Calculated properties

Task: estimate the LDA on PBEsol geometries result for randomly distributed Mg_Al substitutional defects in Ni-Al compound NiAl (space group Pm3̄m) (defect-to-lattice-site ratio 11.8:100, corresponding to 24% of the aluminum positions).
Answer: electronic density of states at the Fermi energy, N(EF) 0.46 states/(eV atom)

Task: estimate the r2SCAN result for an O atom (bonded to 1 In, 2 Ga and 1 Zn; 2.96 Å from the defect) at an O vacancy holding one H (charge -1; as H on metal; the missing O was bonded to 3 In; nearest metals In at 2.1 Å, In at 2.6 Å, In at 2.6 Å, Ga at 2.6 Å and Ga at 3.1 Å) in amorphous In-Ga-Zn oxide (In:Ga:Zn = 2:1:3) (remark: such values missed their lab check; a learned potential made the glass; the structure isn't a minimum in HSE06; it may ionize in a larger cell; metals trap two of the electrons, and in HSE06 such forms are almost never as stable as charge +1).
Answer: electric quadrupole coupling constant C_Q of the O-17 nucleus -2.29 MHz and EFG asymmetry parameter η 0.32

Task: estimate the r²SCAN molecular dynamics result for the recoil ejection of Hf from the surface of (001) face of monoclinic HfO₂, reconstructed while bare and then modified by O-to-S exchange at 2.8 per nm² (0 K, 1.06 nm² cell, one trajectory: Hf kicked outward along the normal with 16.98 eV, 4 Hf-O and 2 Hf-S bonds to the surface, 1.16 Å below the topmost atom).
Answer: potential energy gained by the system at time 117.97 fs 11.72 eV, potential energy gained by the system at time 154.83 fs 12.32 eV, potential energy gained by the system at time 209.59 fs 12.22 eV, potential energy gained by the system at time 270.78 fs 12.83 eV and potential energy gained by the system at time 321.13 fs 12.71 eV

Task: estimate the DD-RSH-CAM + a hydrogenic model with r²SCAN's band mass result for interstitial Li (Liᵢ) in zinc-blende InSb (space group F4̄3m) (remark: an unsure finite-size correction; a lower state may be missing; spin-orbit coupling matters here, and is left out; this method missed its lab check).
Answer: transition level ε(+/0) measured from the VBM 0.44 eV and transition level ε(+/0) measured down from the CBM 0.00 eV

Task: estimate the r2SCAN result for Al_Si at the 60° perfect dislocation in Si (space group Fd3̄m) (Burgers vector 1/2⟨110⟩, line along ⟨110⟩, glide plane (111), core structure: glide set, with a 5/7 ring and its core atoms paired along the line, one defect per 15.4 Å of line) (remark: this method missed its lab check).
Answer: segregation energy to the dislocation with EF at VBM + 0.21 eV, sign chosen so that positive means attraction 0.80 eV and segregation energy to the dislocation with EF at VBM + 0.34 eV, sign chosen so that positive means attraction 0.80 eV

Task: estimate the HSE06-D3(BJ)//r²SCAN+rVV10 result for the reaction Zr* + 4 F* + SiI4(g) → Zr vacancy + ZrF3I(g) + SiFI3(g) at a top Zr atom (originally bonded to 6 F) on amorphous ZrF4 (1.39 nm² cell) (remark: r2SCAN+rVV10 missed its lab check on which materials etch; one site of one small amorphous model).
Answer: ΔE_overall per atom removed 2.59 eV

Q: What does HSE06 on r²SCAN geometries give for an In atom (bonded to 6 O and 1 H; to 6 O without the defect; 2.02 Å from the defect) at interstitial H (charge -1; as H on metal; nearest metals Ga at 1.5 Å, In at 2.0 Å, In at 2.8 Å, Ga at 3.1 Å and In at 3.5 Å) in amorphous ternary oxide containing indium and gallium in a mole ratio of 1 to 1 (remark: such values missed their lab check, which had only other elements; a learned potential made the glass; usually not the lowest form at this charge)?
A: The C_Q(¹¹⁵In) is 204 MHz.

Q: What does r2SCAN give for Cd migration by the interstitial mechanism in ZrB2 (space group P6/mmm) (remark: not checked against measurements; may not be converged with the cell's size; a lower path may be missing)?
A: The dissolution energy of Cd at the rate-limiting saddle point (reference: bulk cadmium) is 15.70 eV.